hydroxylated (101) face of α-cristobalite SiO2 with 4.9 OH nm⁻² present as single silanols, band of the C-C stretch of CH bonded to two C and Hf (mixed with the bend of CH bonded to two C and Hf; the higher in wavenumber of 2 such; 4 modes per cell) at the reacting site before the step O-Hf(C5H5)2Cl* + H2O → O-Hf(C5H5)2(OH)* + HCl (earlier: HfCp2Cl2 binds at O-H and loses Cl as HCl), cell covering 1.6 square nanometres by rev-vdW-DF2 (remark: not checked against measurements) -> integrated IR absorption intensity per cell, polarised along the surface normal 1.1 km/mol